Simulation summary

| crystal | space group | method | result |
|---|---|---|---|
| YPt2In | P63/mmc | DFT (r2SCAN) | root mean square Fermi speed 0.54 ×10⁶ m/s; coupling weighted logarithmic mean phonon energy 10 meV; coupling weighted root mean square phonon energy 12 meV; lambda times mean square phonon energy 69 meV²; phonon energy below which half of lambda lies 10 meV; highest phonon energy 23 meV |
| η-N<sub>2</sub>Ti<sub>3</sub> | - | DFT (r2SCAN) | root mean square Fermi speed 0.31 ×10⁶ m/s; coupling weighted logarithmic mean phonon energy 36 meV; coupling weighted root mean square phonon energy 45 meV; lambda times mean square phonon energy 670 meV²; phonon energy below which half of lambda lies 34 meV; highest phonon energy 76 meV |
| cubic Pt<sub>7</sub>Sb | Fm-3m | PBEsol + SOC | root mean square Fermi speed 0.23 ×10⁶ m/s; coupling weighted logarithmic mean phonon energy 9.0 meV; coupling weighted root mean square phonon energy 11 meV; lambda times mean square phonon energy 56 meV²; phonon energy below which half of lambda lies 9.6 meV; highest phonon energy 23 meV |
| trigonal OTi<sub>6</sub> | P-31m | DFT (r2SCAN) | root mean square Fermi speed 0.26 ×10⁶ m/s; coupling weighted logarithmic mean phonon energy 21 meV; coupling weighted root mean square phonon energy 24 meV; lambda times mean square phonon energy 250 meV²; phonon energy below which half of lambda lies 21 meV; highest phonon energy 63 meV |
| tetragonal Ge<sub>4</sub>Ni<sub>3</sub>PdY<sub>2</sub> | P-4m2 | DFT (r2SCAN) | root mean square Fermi speed 0.52 ×10⁶ m/s; coupling weighted logarithmic mean phonon energy 14 meV; coupling weighted root mean square phonon energy 17 meV; lambda times mean square phonon energy 130 meV²; phonon energy below which half of lambda lies 15 meV; highest phonon energy 35 meV |
| BaPtP | P213 | PBEsol + SOC | root mean square Fermi speed 0.24 ×10⁶ m/s; coupling weighted logarithmic mean phonon energy 16 meV; coupling weighted root mean square phonon energy 22 meV; lambda times mean square phonon energy 170 meV²; phonon energy below which half of lambda lies 14 meV; highest phonon energy 44 meV |
| rhombohedral HfN<sub>4</sub>Sc<sub>4</sub> | R-3m | DFT (r2SCAN) | root mean square Fermi speed 0.42 ×10⁶ m/s; coupling weighted logarithmic mean phonon energy 38 meV; coupling weighted root mean square phonon energy 45 meV; lambda times mean square phonon energy 760 meV²; phonon energy below which half of lambda lies 39 meV; highest phonon energy 73 meV |
| orthorhombic AlCZr<sub>3</sub> | Cmcm | DFT (r2SCAN) | root mean square Fermi speed 0.39 ×10⁶ m/s; coupling weighted logarithmic mean phonon energy 21 meV; coupling weighted root mean square phonon energy 28 meV; lambda times mean square phonon energy 330 meV²; phonon energy below which half of lambda lies 20 meV; highest phonon energy 68 meV |
| hexagonal ordered TiSb<sub>0.5</sub>P<sub>0.5</sub> | P6<sub>3</sub>/mmc | PBEsol + SOC | root mean square Fermi speed 0.32 ×10⁶ m/s; states of both spins at Fermi level 0.30 per eV per atom; electron phonon coupling lambda 0.13; transport electron phonon coupling 0.15; phonon energy below which half of the transport coupling lies 29 meV; phonon energy below which half of the resistivity at 77 K lies 21 meV |
| orthorhombic Mo<sub>2</sub>N | Pmmn | DFT (r2SCAN) | root mean square Fermi speed 0.51 ×10⁶ m/s; coupling weighted logarithmic mean phonon energy 26 meV; coupling weighted root mean square phonon energy 33 meV; lambda times mean square phonon energy 480 meV²; phonon energy below which half of lambda lies 25 meV; highest phonon energy 79 meV |
| hexagonal Rh<sub>3</sub>W | P6<sub>3</sub>/mmc | DFT (r2SCAN) | root mean square Fermi speed 0.38 ×10⁶ m/s; coupling weighted logarithmic mean phonon energy 21 meV; coupling weighted root mean square phonon energy 22 meV; lambda times mean square phonon energy 210 meV²; phonon energy below which half of lambda lies 22 meV; highest phonon energy 33 meV |
| Ti3ZnO | Cmcm | DFT (r2SCAN) | root mean square Fermi speed 0.31 ×10⁶ m/s; coupling weighted logarithmic mean phonon energy 24 meV; coupling weighted root mean square phonon energy 29 meV; lambda times mean square phonon energy 360 meV²; phonon energy below which half of lambda lies 26 meV; highest phonon energy 66 meV |